DFT results

With PBEsol, we obtain for NiAl3 in Pnma (cementite-type structure, axes c < a < b, in shear on (010) along [001], other stresses relaxed) a Cauchy shear stress at 17.5% shear strain of 9.14 GPa and a Cauchy shear stress at 21% shear strain of 8.95 GPa.

With RPBE, we obtain for ZnO in P63mc (wurtzite structure, under a constant hydrostatic tension of 2 GPa, in shear on (0001) along [1-100], other stresses relaxed, stress and strain counted from the hydrostatic state) a Cauchy shear stress at 1.4% shear strain of 0.54 GPa, a Cauchy shear stress at 3.5% shear strain of 1.33 GPa, a Cauchy shear stress at 7% shear strain of 2.62 GPa, a Cauchy shear stress at 10.5% shear strain of 3.84 GPa, a Cauchy shear stress at 14% shear strain of 4.97 GPa and a Cauchy shear stress at 17.5% shear strain of 5.99 GPa.

With RPBE, we obtain for CdS in F-43m (in shear on (111) along [11-2], other stresses relaxed) a Cauchy shear stress at 1.4% shear strain of 0.18 GPa, a Cauchy shear stress at 3.5% shear strain of 0.42 GPa, a Cauchy shear stress at 7% shear strain of 0.78 GPa, a Cauchy shear stress at 10.5% shear strain of 1.10 GPa, a Cauchy shear stress at 14% shear strain of 1.37 GPa and a Cauchy shear stress at 17.5% shear strain of 1.61 GPa.

With r2SCAN, we obtain for CuBe in Pm-3m (in shear on (112) along [-1-11], other stresses relaxed) (remark: the structure may change to another form before the highest stress) a Cauchy shear stress at 31.5% shear strain of 4.41 GPa and a Cauchy shear stress at 35% shear strain of 3.99 GPa.

With RPBE, we obtain for BN in P63mc, #186 (WZ, (10-10)[-12-10] shear loading, other σ_ij = 0) a Cauchy shear stress at 1.4% shear strain of 5.42 GPa, a Cauchy shear stress at 3.5% shear strain of 13.5 GPa, a Cauchy shear stress at 7% shear strain of 26.5 GPa, a Cauchy shear stress at 10.5% shear strain of 38.6 GPa, a Cauchy shear stress at 14% shear strain of 49.4 GPa and a Cauchy shear stress at 17.5% shear strain of 58.4 GPa.

Calculations on NaCl in Fm-3m (in shear on (111) along [11-2], other stresses relaxed) with RPBE (remark: past the first instability in r2SCAN) yield a Cauchy shear stress at 36.8% shear strain of 2.96 GPa, a Cauchy shear stress at 38.5% shear strain of 2.95 GPa, a Cauchy shear stress at 42% shear strain of 2.91 GPa and a Cauchy shear stress at 45.5% shear strain of 2.83 GPa.

With PBEsol, we obtain for Ni in Fm-3m, #225 (sheared along [001] on (110), cell otherwise free to relax) a Cauchy shear stress at 1.4% shear strain of 2.11 GPa, a Cauchy shear stress at 3.5% shear strain of 5.23 GPa, a Cauchy shear stress at 7% shear strain of 10.3 GPa, a Cauchy shear stress at 10.5% shear strain of 15.0 GPa and a Cauchy shear stress at 14% shear strain of 19.4 GPa.

Calculations on Rh in Fm-3m, #225 (sheared along [110] on (001), cell otherwise free to relax) with r2SCAN yield a Cauchy shear stress at 1.4% shear strain of 2.77 GPa, a Cauchy shear stress at 3.5% shear strain of 6.84 GPa, a Cauchy shear stress at 7% shear strain of 13.1 GPa and a Cauchy shear stress at 10.5% shear strain of 18.2 GPa.